First-principles data

Zr2Ti2C3N(11-20) surface (space group R-3m, #166), 6.3 Å film by PBEsol → work function 3.24 eV
CaIrSn(100) surface (space group P4/nmm, #129), 11.0 Å film by PBEsol → density of states within about 0.2 eV of the Fermi level 0.597 states/eV per atom
RuAg2O2F4 (space group C2/m, #12) by rev-vdW-DF2 → lattice constant b 5.778 Å, density 5.357 g/cm³, mean distance to the nearest neighbour 1.932 Å, β of the conventional cell 120.2 °, mean distance from O to its nearest neighbour 1.753 Å
MoMn2Al(110) surface (space group P4/mmm, #123), 6.2 Å film by vdW-DF-C09 (remark: doubtful) → density of states within about 0.2 eV of the Fermi level 0.875 states/eV per atom, spin polarisation near the Fermi level -50.60 %, largest spin moment on one atom 1.949 μB
Ta7Ag (space group Im-3m, #229) by r2SCAN → density of states within about 0.4 eV of the Fermi level 1.047 states/eV per atom, energy of mixing from Ta and Ag in the Im-3m structure 135.4 meV/atom
Sc6SiS5 (space group C2/m), Ge substituting for Si, 1 in 4 by HSE06 → density of states within about 0.4 eV of the Fermi level 0.354 states/eV per atom
Rh2AgGa2(100) surface (space group P4/mbm, #127), 7.1 Å film by HSE06 → work function 4.39 eV
SnSb2Te4 (space group R-3m), Se substituting for Te (3-fold site), 1 in 16 by r2SCAN+rVV10 → lattice constant a 4.317 Å, lattice constant c 41.97 Å, mean distance from the doped site to its 3 nearest neighbours 2.820 Å, change in volume per atom -1.013 %
Ba3Sr(001) surface (space group Cmcm, #63), 13.7 Å film by HSE06 → computed band gap 0.00 eV
TiRuGe (space group Pnma, #62), Si_Ge center, 1 in 8 by HSE06 (remark: doubtful: the cell isn't fully relaxed) → substitution energy -0.74 eV
Ru2RhAl3 (space group P-3m1, #164) by PBEsol → density of states within about 0.2 eV of the Fermi level 0.542 states/eV per atom
Cd4HgS3Se2(010) surface (space group R3m, #160), 8.4 Å film by HLE16 → computed smallest direct gap 2.318 eV
InGa2Al2N5 (space group Imm2, #44), In_Ga[0] center, 30-atom cell, from the pure elements by MACE-MPA-0 (machine-learned potential) → formation energy 1.40 eV
α-La2WO6(010) surface, 8.8 Å film by HSE06 → ionization energy 7.32 eV
Ta4W2Mo3 (space group P-3m1), Hf substituting for Ta (next to 7 Mo, 4 Ta and 3 W), 25% Hf by r2SCAN → density of states within about 0.4 eV of the Fermi level 0.765 states/eV per atom
HfSiO4 (space group I41/amd), Ru substituting for Hf, 1 in 8 by DD-r2SCANH → computed gap between filled and empty levels 4.282 eV, net spin moment of the cell 4 μB, largest spin moment on one atom 2.785 μB
W4Rh5Zn (space group P4/mmm), (110) surface, 7.8 Å film by HSE06 → computed band gap 0.00 eV
TeSe2 (space group R-3m), sheet, 3 layers by PBEsol+D3(BJ) → electron affinity 5.37 eV
Ca2Pd2TeSeO12 (space group C2, #5) by SevenNet-l3i5 (machine-learned potential) → transverse speed of sound in a polycrystal 2.964 km/s, elastic Debye temperature 416.4 K
Mg2VO4 (space group Fd-3m, #227) by BEEF-vdW → density of states within about 0.4 eV of the Fermi level 0.371 states/eV per atom, spin polarisation near the Fermi level 99.99 %, largest spin moment on one atom 0.972 μB
Zr3Pd4Sb4 (space group P1, #1), V_Sb[0] center (site 3 of 4), 33-atom cell, from the pure elements by PET-OMat-S (machine-learned potential) → formation energy 2.54 eV
Ta3B2 (space group P4/mbm), Cl substituting for B, 1 in 12 by PBEsol → density of states within about 0.4 eV of the Fermi level 0.260 states/eV per atom
Al4AsSb3 (space group I-42m), Sn substituting for Al (site 1 of 2), 1 in 16 by r2SCAN → substitution energy 1.40 eV
W8Sn (space group I4/mmm) by r2SCAN → density of states within about 0.4 eV of the Fermi level 0.364 states/eV per atom
CaMo6Se8 (space group R-3), P substituting for Se (next to 1 Ca and 3 Mo), 1 in 16 by r2SCAN → density of states within about 0.4 eV of the Fermi level 0.411 states/eV per atom
V2Te9 (space group C2/c, #15), F_i[0] center, 44-atom cell, from the pure elements by HSE06+D3(BJ) (remark: doubtful: it includes the strain energy of another functional's geometry) → formation energy -4.42 eV
HfSTe (space group P21/m), sheet, 2 layers by r2SCAN+D3(BJ) → mean distance to the nearest neighbour 2.644 Å, height between the outermost atoms 10.32 Å, mean spacing of the layers 6.686 Å
Li4CuNCl2 (space group Immm, #71) by HISS → computed smallest direct gap 2.802 eV
Nb3W4Mo4, (100) film, about 14 Å thick (on the ordered crystal's own axes), with Ta for the outermost W by HSE06 → computed band gap 0.00 eV
ZrSnSe4 (space group Imm2, #44), freestanding sheet, 2 layers by vdW-DF2 (remark: doubtful: the gap is so narrow that the bands may be crossed or inverted) → computed smallest direct gap 0.287 eV
Ag5Al2(110) surface (space group I4/mmm, #139), 6.5 Å film by LDA → work function 4.43 eV
ZnHfN2(11-20) surface (space group R-3m, #166), 9.9 Å film by PBEsol → surface energy 1.33 J/m2